First-principles data

formula & symmetry & case & theory & remark & result \\
\hline
orthorhombic Ru$_2$Si & Pnma, orthorhombic & substrate-free layer, 0.44 nm thick, parallel to the (100) plane, 10-atomic-layer slab, both surfaces Ru-terminated, unrelaxed spacing of 0.18 Å to the subsurface Si layer, T = 300 K, transport along [001] & RPBE on rescaled r2SCAN geometries & not checked against measurements; functionals differ widely on its moments & ballistic conductance per unit width 2.55 G₀/nm; ballistic conductance per unit cross-sectional area 0.445 ×10¹⁵ S/m²; ballistic conductance per unit area relative to bulk 0.836; ratio of electrical conductivity to that of the bulk for a common constant relaxation time 0.464; percentage of ballistic conductance carried by majority-spin electrons 38 % \\
cubic iridium & Fm$\bar{3}$m, cubic & substrate-free layer, 1.33 nm thick, parallel to the (111) plane, 6 atomic layers thick, [10$\bar{1}$] transport direction, T = 300 K & PBEsol on rescaled r2SCAN geometries & not checked against measurements & ballistic conductance per unit width 31.0 G₀/nm; ballistic conductance per unit cross-sectional area 1.81 ×10¹⁵ S/m²; ballistic conductance per unit area relative to bulk 0.885; ratio of electrical conductivity to that of the bulk for a common constant relaxation time 0.676 \\
orthorhombic titanium disilicide & Fddd, orthorhombic & substrate-free layer, 0.64 nm thick, parallel to the (001) plane, a < b < c setting, 3 atomic layers thick, ordered H adlayer on the top surface at 5.1 atoms/nm², T = 300 K, transport along [1$\bar{1}$0] & PBEsol on rescaled r2SCAN geometries & not checked against measurements & ballistic conductance per unit width 3.00 G₀/nm; ballistic conductance per unit cross-sectional area 0.366 ×10¹⁵ S/m²; ballistic conductance per unit area relative to bulk 0.585; ratio of electrical conductivity to that of the bulk for a common constant relaxation time 0.310; ballistic conductance relative to the clean film along the same crystal direction 0.718 \\
cubic molybdenum & Im$\bar{3}$m, cubic & substrate-free layer, 1.78 nm thick, parallel to the (110) plane, 8 atomic layers thick, [001] transport direction, T = 300 K & RPBE on rescaled r2SCAN geometries & not checked against measurements & ballistic Landauer conductance per unit width at μ − E$_F$ = -0.2 eV 30.6 G₀/nm; ballistic Landauer conductance per unit width at μ − E$_F$ = -0.1 eV 30.7 G₀/nm; ballistic Landauer conductance per unit width at μ − E$_F$ = +0.1 eV 31.6 G₀/nm; ballistic Landauer conductance per unit width at μ − E$_F$ = +0.2 eV 33.1 G₀/nm \\
Al & Fm-3m & free-standing 1.2 nm thick (100) film, 6 atomic layers, 300 K, current along [011] & r2SCAN & not checked against measurements & ballistic conductance per unit width 20.6 G₀/nm; ballistic conductance per unit cross-sectional area 1.34 ×10¹⁵ S/m²; ballistic conductance per unit area relative to bulk 0.973; ratio of electrical conductivity to that of the bulk for a common constant relaxation time 0.920 \\
TaP & I41md & free-standing 1.74 nm thick (112) film, 16 atomic layers, unlike faces with the top one Ta-terminated, 300 K, current along [1-10] & PBEsol + non-self-consistent spin-orbit coupling on rescaled r2SCAN geometries & not checked against measurements; functionals differ widely on its moments & ballistic conductance per unit width 3.53 G₀/nm; ballistic conductance per unit cross-sectional area 0.158 ×10¹⁵ S/m²; ballistic conductance per unit area relative to bulk 4.14; ratio of electrical conductivity to that of the bulk for a common constant relaxation time 1.87 \\
cubic rhodium & Fm$\bar{3}$m, cubic & substrate-free layer, 0.66 nm thick, parallel to the (111) plane, 3 atomic layers thick, [10$\bar{1}$] transport direction, T = 300 K & r2SCAN & not checked against measurements & ballistic conductance per unit width 17.7 G₀/nm; ballistic conductance per unit cross-sectional area 2.08 ×10¹⁵ S/m²; ballistic conductance per unit area relative to bulk 0.899; ratio of electrical conductivity to that of the bulk for a common constant relaxation time 0.685 \\
cubic cobalt disilicide & Fm$\bar{3}$m, cubic & substrate-free layer, 1.24 nm thick, parallel to the (100) plane, 9 atomic planes, Si termination on each side, ordered N adsorption on the top surface at 7.1 atoms nm⁻², [001] transport at 300 K & RPBE on rescaled r2SCAN geometries & not checked against measurements & ballistic Landauer conductance per unit width at μ − E$_F$ = -0.2 eV 10.6 G₀/nm; ballistic Landauer conductance per unit width at μ − E$_F$ = -0.1 eV 9.85 G₀/nm; ballistic Landauer conductance per unit width at μ − E$_F$ = +0.1 eV 9.11 G₀/nm; ballistic Landauer conductance per unit width at μ − E$_F$ = +0.2 eV 8.58 G₀/nm \\
hexagonal molybdenum phosphide & P$\bar{6}$m2, hexagonal & substrate-free layer, 0.84 nm thick, parallel to the (10$\bar{1}$0) plane, [1$\bar{2}$10] transport at 300 K, 6 atomic planes, top and bottom surfaces differ, upper one terminated by P & PBEsol on rescaled r2SCAN geometries & not checked against measurements & ballistic Landauer conductance per unit width at μ − E$_F$ = -0.2 eV 7.32 G₀/nm; ballistic Landauer conductance per unit width at μ − E$_F$ = -0.1 eV 7.64 G₀/nm; ballistic Landauer conductance per unit width at μ − E$_F$ = +0.1 eV 8.28 G₀/nm; ballistic Landauer conductance per unit width at μ − E$_F$ = +0.2 eV 7.15 G₀/nm \\
cubic cobalt & Fm$\bar{3}$m, cubic & substrate-free layer, 0.2 nm thick, parallel to the (111) plane, 1 atom thick, at 300 K, current in the [10$\bar{1}$] direction & r2SCAN on rescaled PBEsol geometries & not checked against measurements & ballistic Landauer conductance per unit width at μ − E$_F$ = -0.2 eV 6.47 G₀/nm; ballistic Landauer conductance per unit width at μ − E$_F$ = -0.1 eV 6.45 G₀/nm; ballistic Landauer conductance per unit width at μ − E$_F$ = +0.1 eV 5.75 G₀/nm; ballistic Landauer conductance per unit width at μ − E$_F$ = +0.2 eV 5.63 G₀/nm \\
tetragonal copper dialuminide & I4/mcm, tetragonal & substrate-free layer, 0.37 nm thick, parallel to the (101) plane, 6-atomic-layer slab, both surfaces Al-terminated, unrelaxed spacing of 0.34 Å to the subsurface Cu layer, T = 300 K, transport along [010] & r2SCAN & not checked against measurements & ballistic Landauer conductance per unit width at μ − E$_F$ = -0.2 eV 5.03 G₀/nm; ballistic Landauer conductance per unit width at μ − E$_F$ = -0.1 eV 4.61 G₀/nm; ballistic Landauer conductance per unit width at μ − E$_F$ = +0.1 eV 4.18 G₀/nm; ballistic Landauer conductance per unit width at μ − E$_F$ = +0.2 eV 4.11 G₀/nm \\
TiN & Fm-3m & free-standing 2.99 nm thick (110) film, 20 atomic layers, 300 K, current along [1-10] & PBEsol on rescaled r2SCAN geometries & not checked against measurements & ballistic conductance per unit width 32.9 G₀/nm; ballistic conductance per unit cross-sectional area 0.858 ×10¹⁵ S/m²; ballistic conductance per unit area relative to bulk 0.677; ratio of electrical conductivity to that of the bulk for a common constant relaxation time 0.484 \\
tetragonal molybdenum disilicide & I4/mmm, tetragonal & substrate-free layer, 0.68 nm thick, parallel to the (110) plane, 3 atomic planes, ordered array of 5.6 O adatoms per nm² on the upper surface, at 300 K, current flow in the [1$\bar{1}$$\bar{1}$] direction & RPBE on rescaled r2SCAN geometries & not checked against measurements & ballistic Landauer conductance per unit width at μ − E$_F$ = -0.2 eV 4.46 G₀/nm; ballistic Landauer conductance per unit width at μ − E$_F$ = -0.1 eV 3.34 G₀/nm; ballistic Landauer conductance per unit width at μ − E$_F$ = +0.1 eV 3.60 G₀/nm; ballistic Landauer conductance per unit width at μ − E$_F$ = +0.2 eV 4.10 G₀/nm \\
tetragonal niobium arsenide & I4$_1$md, tetragonal & substrate-free layer, 1.18 nm thick, parallel to the (001) plane, non-symmetric slab, 8 layers of atoms, niobium-terminated upper face decorated with ordered oxygen adatoms (8.3 nm⁻²), at 300 K, current parallel to the less resistive <100> axis in the film plane & r2SCAN & not checked against measurements & ballistic conductance per unit width 4.64 G₀/nm; ballistic conductance per unit cross-sectional area 0.305 ×10¹⁵ S/m²; ballistic conductance per unit area relative to bulk 6.05; ratio of electrical conductivity to that of the bulk for a common constant relaxation time 5.53 \\
cubic tantalum & Im$\bar{3}$m, cubic & substrate-free layer, 0.7 nm thick, parallel to the (110) plane, 3 atomic planes, ordered array of 6.5 Cl adatoms per nm² on the upper surface, at 300 K, current flow in the [1$\bar{1}$$\bar{1}$] direction & RPBE on rescaled r2SCAN geometries & not checked against measurements & ballistic Landauer conductance per unit width at μ − E$_F$ = -0.2 eV 8.90 G₀/nm; ballistic Landauer conductance per unit width at μ − E$_F$ = -0.1 eV 9.30 G₀/nm; ballistic Landauer conductance per unit width at μ − E$_F$ = +0.1 eV 8.89 G₀/nm; ballistic Landauer conductance per unit width at μ − E$_F$ = +0.2 eV 9.12 G₀/nm \\
cubic nickel monoaluminide & Pm$\bar{3}$m, cubic & substrate-free layer, 1.07 nm thick, parallel to the (111) plane, 13 atomic planes, Al termination on each side, ordered F adsorption on the top surface at 7.1 atoms nm⁻², [1$\bar{2}$1] transport at 300 K & RPBE on rescaled r2SCAN geometries & not checked against measurements & ballistic Landauer conductance per unit width at μ − E$_F$ = -0.2 eV 10.5 G₀/nm; ballistic Landauer conductance per unit width at μ − E$_F$ = -0.1 eV 9.28 G₀/nm; ballistic Landauer conductance per unit width at μ − E$_F$ = +0.1 eV 10.1 G₀/nm; ballistic Landauer conductance per unit width at μ − E$_F$ = +0.2 eV 9.73 G₀/nm \\